{"compound": "Sn4Cu3IrLa2", "space_group": "P-4m2, #115", "method": "r2SCAN", "plasma frequency [eV]": 4.05, "rms Fermi velocity [×10⁵ m/s]": 5.35, "resistivity times mean free path [×10⁻¹⁶ Ω m²]": 17.2, "lowest plasma frequency [eV]": 3.27, "highest plasma frequency [eV]": 4.39, "resistivity times mean free path along best axis [×10⁻¹⁶ Ω m²]": 14.9}
{"compound": "Sc3SeS3", "space_group": "I4132", "method": "r2SCAN", "plasma frequency [eV]": 2.54, "rms Fermi velocity [×10⁵ m/s]": 3.71, "resistivity times mean free path [×10⁻¹⁶ Ω m²]": 30.1}